At the r²SCAN+rVV10 level, Ta(NtBu)(NEt2)3 adsorbed on amorphous Si3N4 with 4.3 NH2 and 4.3 NH per nm² (undissociated, 0.43 molecules/nm²) (remark: one small patch, and a learned potential made the glass; the surface is metastable, as it has a lower form) shows an E_def(surface) of 0.06 eV, an E(adsorbate in adsorbed geometry) − E(relaxed free adsorbate) of 0.09 eV, an interaction energy between the deformed adsorbate and the deformed surface of -1.36 eV and an adsorption energy contribution from nonlocal vdW correlation of -0.93 eV. At the transition-state theory on rev-vdW-DF2//r²SCAN+rVV10 level, 1,2,4-triazole adsorbed on bare W(110) (1.13 nm² cell) (remark: this method missed its lab check on desorption) shows an Arrhenius Ea for molecular desorption at 250 °C of 2.17 eV, a decadic logarithm of the molecular desorption rate constant in s⁻¹ at 150 °C of -7.2, a decadic logarithm of the molecular desorption rate constant in s⁻¹ at 250 °C of -2.2, a decadic logarithm of the molecular desorption rate constant in s⁻¹ at 350 °C of 1.2 and a decadic logarithm of the molecular desorption rate constant in s⁻¹ at 450 °C of 3.5. At the ωB97M-V//ωB97X-D3(BJ) level, the gas-phase ion-pair formation e⁻ + Ni(CO)2(SMe2) → Ni(CO)2⁻ + Me2S⁺ + e⁻ (remark: not checked against measurements; the double hybrid and the other functionals disagree) shows a 0 K thermochemical threshold energy of 9.17 eV. According to r²SCAN on r²SCAN+rVV10 geometries, an Al atom (bonded to 3 C, and to O of the surface) of intact adsorbed AlMe3 on amorphous Al2O3 with 7.2 OH groups/nm² (θ = 0.90 nm⁻²) (remark: one small patch, and a learned potential made the glass; the surface is metastable, as it has a lower form; at best metastable, as a reacted form is lower; a bond of the surface opens) has an Al Bader charge (ground state) of 2.33 e, a net Bader charge of the core-ionized aluminum atom, core-hole charge included of 2.44 e and a Bader electron gain ΔN of the adsorbate in response to core ionization (overestimates the transferred charge) of 0.15. At the TASK on r²SCAN geometries level, R3m InGaZnO4 with 25% of the Zn atoms replaced by Ca (3.1×10²¹ cm⁻³) (crystal with separate Ga and Zn layers, neutral dopants in a periodic supercell, undoped r2SCAN lattice parameters, without SOC) (remark: the same calculation in HSE06 missed its lab check) shows a calculated energy gap change due to doping, between the band edges of host character of 0.436 eV. According to RPBE//rev-vdW-DF2, MoOCl3 adsorbed on Si-terminated Mo3Si(110) (remark: the same calculation in rev-vdW-DF2 missed its lab check on binding energies) has a harmonic Gibbs free energy of adsorption at 10 Pa and 200 °C of 0.40 eV, a harmonic Gibbs free energy of adsorption at 10 Pa and 300 °C of 0.72 eV and a harmonic Gibbs free energy of adsorption at 10 Pa and 400 °C of 1.03 eV. At the HSE06 hybrid DFT level, Sn-site Cd in free-standing 1T-SnS2 single layer (remark: such sites, shapes and spins missed their lab check) shows a total spin magnetization for charge state -2 of 0.0 Bohr magnetons, a minimum Cd–S distance for defect charge -2 of 2.70 Å and a Bader charge of Cd for the defect in charge state -2 of 1.00 e. According to r²SCAN ΔSCF on r²SCAN+rVV10 geometries, an O atom (bonded to H and O, and to Si of the surface; donating an H bond to O) of intact adsorbed H2O2 on dried non-crystalline SiO2 with strained, surface-exposed Si and free OH at an areal density of 1.4 nm⁻² (θ = 0.69 nm⁻²) (remark: its lab check passed, but had no case like this; one small patch, and a learned potential made the glass; the surface is metastable, as it has a lower form; less sure, as electrons probably drifted into a level that the hole pulls down) has an O 1s core-level binding energy (CLBE, from the surface's pre-adsorption vacuum level, aligned to one measured peak) of 541.65 eV, an O 1s chemical shift referenced to the substrate's own O 1s line of 3.48 eV and a final-state contribution to the O 1s core-level shift relative to the substrate peak of 0.08 eV. According to r²SCAN+rVV10, the reaction SiHCl(g) → SiHCl* (addition to dangling bonds; the Si atom bridges the two sites) at two neighbouring rebonded atoms at a step's foot (bare Si and bare Si) on otherwise H-passivated Si(001)-2×1 surface with rebonded SB steps (lateral cell area of 4.73 nm²) (remark: not checked against measurements) has an energy of reaction, from isolated reactants to product of -3.76 eV. At the scalar-relativistic r²SCAN level, an isolated pair of neutral V and Y atoms (lowest electronic state found, relative to the separate atoms) (remark: not checked against measurements; r2SCAN's free V atom has a configuration that isn't the lowest in CCSD(T)) shows a pair interaction energy at an interatomic distance of 0.9 Å of 185.8 eV, a pair interaction energy at an interatomic distance of 1 Å of 116.3 eV, a pair interaction energy at an interatomic distance of 1.1 Å of 72.47 eV, a pair interaction energy at an interatomic distance of 1.2 Å of 45.04 eV, a pair interaction energy at an interatomic distance of 1.3 Å of 27.58 eV and a pair interaction energy at an interatomic distance of 1.4 Å of 16.38 eV. At the r2SCAN meta-GGA level, interstitial C next to interstitial C in 4H-SiC (P63mc) (4H polytype, charge 0, Cs symmetry, local vibrational mode: the 2nd highest of 7, shared by the defect's C and C) shows an angle of the mode eigenvector to the crystallographic c axis at one of the defect's two carbon atoms of 69 deg. At the binary-encounter-Bethe (BEB) theory on Hartree-Fock orbitals with an ωB97M-V threshold level, gaseous GeH2Cl2 (name: dichlorogermane) (remark: not checked against measurements) shows a total ionisation cross section σ_ion for 12 eV electrons of 0.0595 Å², a total ionisation cross section σ_ion for 15 eV electrons of 1.04 Å², a total ionisation cross section σ_ion for 20 eV electrons of 3.63 Å², a total ionisation cross section σ_ion for 30 eV electrons of 7.02 Å², a total ionisation cross section σ_ion for 50 eV electrons of 9.58 Å² and a total ionisation cross section σ_ion for 70 eV electrons of 9.95 Å².